GGA-PBE gives BaFe₄O₈Sr in P3̄1m, no. 162 a D_calc of 4.59 g/cm³, a decomposition energy ΔEd (compound minus competing phases) of -59 meV atom⁻¹ and a cohesive energy (E_coh) of 5.31 eV atom⁻¹.
r²SCAN predicts that CsLiNpS₃ in Cmcm, no. 63 has a D_calc of 4.79 g/cm³ and a cohesive energy (E_coh) of 4.38 eV atom⁻¹.
r²SCAN predicts that Fe₁₃InPr₆ in I4/mcm, no. 140 has a D_calc of 7.04 g/cm³, a decomposition energy ΔEd (compound minus competing phases) of 32 meV atom⁻¹ and a DOS at EF of 0.83 per eV per atom.
r²SCAN predicts that CuNiO₂ in C2/m, no. 12 has a D_calc of 6.72 g/cm³, a decomposition energy ΔEd (compound minus competing phases) of 14 meV atom⁻¹ and a cohesive energy (E_coh) of 4.51 eV atom⁻¹.
r²SCAN gives BaCu₂O₃ in Cmmm, no. 65 a D_calc of 5.79 g/cm³, a decomposition energy ΔEd (compound minus competing phases) of 6 meV atom⁻¹ and a cohesive energy (E_coh) of 4.55 eV atom⁻¹.
r²SCAN predicts that Sr2Pd4H in F-43m has a D_calc of 7.79 g/cm³, a cohesive energy (E_coh) of 3.80 eV atom⁻¹ and a DOS at EF of 0.332 per eV per atom.
r2SCAN+U predicts that BiMn₄O₁₂Se₃ in P1, no. 1 has a D_calc of 5.71 g/cm³.
r²SCAN gives Cs4Ni3IrO8 in C2/m a D_calc of 5.22 g/cm³, a decomposition energy ΔEd (compound minus competing phases) of 36 meV atom⁻¹ and a cohesive energy (E_coh) of 4.18 eV atom⁻¹.
r2SCAN+U predicts that F₂Ni₉O₈ in R3̄m, no. 166 has a D_calc of 6.33 g/cm³.
r²SCAN gives HfMn₂ in P6₃/mmc, no. 194 a D_calc of 10.08 g/cm³, a decomposition energy ΔEd (compound minus competing phases) of -79 meV atom⁻¹, a cohesive energy (E_coh) of 4.46 eV atom⁻¹ and a DOS at EF of 0.49 per eV per atom.
r²SCAN gives AlAs₂KNi₅ in P4/mmm, no. 123 a D_calc of 6.02 g/cm³, a decomposition energy ΔEd (compound minus competing phases) of -26 meV atom⁻¹, a cohesive energy (E_coh) of 4.19 eV atom⁻¹ and a DOS at EF of 0.36 per eV per atom.
GGA-PBE gives HfPd₃ in Pm3̄m, no. 221 a D_calc of 12.77 g/cm³, a decomposition energy ΔEd (compound minus competing phases) of 13 meV atom⁻¹, a cohesive energy (E_coh) of 5.24 eV atom⁻¹ and a DOS at EF of 0.15 per eV per atom.
r2SCAN+rVV10 gives NaOH·2H₂O in P1̄, no. 2 a D_calc of 1.69 g/cm³, a decomposition energy ΔEd (compound minus competing phases) of 12 meV atom⁻¹ and a cohesive energy (E_coh) of 3.59 eV atom⁻¹.
GGA-PBE gives lead(II) iodide in I4/mcm, no. 140 a D_calc of 6.55 g/cm³, a decomposition energy ΔEd (compound minus competing phases) of 183 meV atom⁻¹ and a cohesive energy (E_coh) of 2.35 eV atom⁻¹. Experimentally, PbI2 (2H, P-3m1) has a density of 6.16 g/cm³. Experimentally, PbI2 (P-3m1) has a cohesive energy of 2.02 eV per atom (heats of formation).
r2SCAN+U gives F₆FeMn₂ in Pnnm, no. 58 a D_calc of 4.01 g/cm³.
r²SCAN gives CoNiSe₂ in P4̄m2, no. 115 a D_calc of 5.67 g/cm³, a decomposition energy ΔEd (compound minus competing phases) of 87 meV atom⁻¹, a cohesive energy (E_coh) of 3.85 eV atom⁻¹ and a DOS at EF of 0.46 per eV per atom.